Simulation summary

Formula	System	Method	Remark	Result
the reaction Ta(HF)NF2* → TaNF2* + HF* on N-terminated ε-TaN(10-11)	-	rev-vdW-DF2	this method missed its lab check; freeing the products takes more than this barrier; a reactant or product has no intact minimum; further bonds break past the saddle	ETS − EIS, with the adsorbed reactant as initial state 0.11 eV
bond scission of adsorbed BH2F that gives BH2* and F* on molybdenum (111)	-	RPBE//rev-vdW-DF2	-	ETS − EIS, with the adsorbed reactant as initial state 0.05 eV; ETS relative to the gas-phase reactant -1.25 eV
reaction Ru(PhEt)(chd)* → Ru(cyclo[CH2CHCHCHCHCH])(PhEt)* + H* on Ru(0001) precovered with 3.8 NH per nm²	1.59 nm² cell, PhEt: ethylbenzene, chd: 1,3-cyclohexadiene	RPBE//rev-vdW-DF2	the reactant is unbound in this method, so this means little	ETS − EIS, with the adsorbed reactant as initial state 0.60 eV
reaction NH* → H* + N* on Si/Ti-terminated C54-TiSi2(131) (axes a < b < c)	-	RPBE//rev-vdW-DF2	-	ETS − EIS, with the adsorbed reactant as initial state 1.69 eV
CHNH* → HCN* + H* on the Mo/N-terminated β-Mo2N(001) surface	-	RPBE//rev-vdW-DF2	-	ETS − EIS, with the adsorbed reactant as initial state 1.14 eV
Ni(CH2CHCH2)2(a) → Ni(CH2CHCH2)(a) + CH2CHCH2(a), NiSi(111), Ni/Si termination	-	rev-vdW-DF2	this method missed its lab check	ETS − EIS, with the adsorbed reactant as initial state 0.60 eV; ETS relative to the gas-phase reactant -2.61 eV
reaction Ru(cyclo[CH2CHCHCHCHCH])(C6H6)* → Ru(C6H6)* + cyclo[CH2CHCHCHCHCH]* on Ru/Si-terminated CsCl-type RuSi(110)	-	optB88-vdW//rev-vdW-DF2	the same calculation in rev-vdW-DF2 missed its lab check	ETS − EIS, with the adsorbed reactant as initial state 0.94 eV
the reaction CH2OH* → CHOH* + H* on Co/Si-terminated CoSi(100)	-	r²SCAN+rVV10//rev-vdW-DF2	the same calculation in rev-vdW-DF2 missed its lab check; the slab's lower magnetic state isn't used	ETS − EIS, with the adsorbed reactant as initial state 0.56 eV
SiF3I_ad → SiF3_ad + I_ad on IrSi (011) (Si-terminated, axes b < a < c)	-	RPBE//rev-vdW-DF2	the reactant is unbound in this method, so this means little	ETS − EIS, with the adsorbed reactant as initial state 0.76 eV
reaction Al(C2H5)(acac)* → Al(acac)* + C2H5* on Al/Ir-terminated IrAl(110)	acac: acetylacetonate	rev-vdW-DF2	this method missed its lab check	ETS − EIS, with the adsorbed reactant as initial state 0.84 eV
C–O bond scission of adsorbed CO to C* and O* on Ir(111)	-	RPBE//rev-vdW-DF2	-	ETS − EIS, with the adsorbed reactant as initial state 3.49 eV; ETS relative to the gas-phase reactant 1.69 eV
bond scission of adsorbed SiH3Cl that gives SiH2Cl* and H* on copper (111)	-	optB88-vdW//rev-vdW-DF2	the same calculation in rev-vdW-DF2 missed its lab check	ETS − EIS, with the adsorbed reactant as initial state 0.04 eV; ETS relative to the gas-phase reactant -0.23 eV
reaction CpH* → (Cp)* + H* on Si-terminated hexagonal MoSi2(10-11)	-	rev-vdW-DF2	this method missed its lab check	ETS − EIS, with the adsorbed reactant as initial state 0.90 eV; ETS relative to the gas-phase reactant -0.41 eV
WO(N(CH3)2)* → W(N(CH3)2)* + O* on W(110)	-	r²SCAN+rVV10//rev-vdW-DF2	the same calculation in rev-vdW-DF2 missed its lab check	ETS − EIS, with the adsorbed reactant as initial state 1.21 eV
the reaction Al(acac)Cl* → AlCl* + acac* on Al/Co-terminated CoAl(110)	acac: acetylacetonate	RPBE//rev-vdW-DF2	the program warned about an electronic state; DFT didn't follow the whole path	ETS − EIS, with the adsorbed reactant as initial state 0.86 eV
reaction Rh(acac)(CO)* → Rh(acac)* + CO* on Al/Rh-terminated RhAl(110)	acac: acetylacetonate	rev-vdW-DF2	this method missed its lab check; an earlier saddle may be higher	ETS − EIS, with the adsorbed reactant as initial state 0.46 eV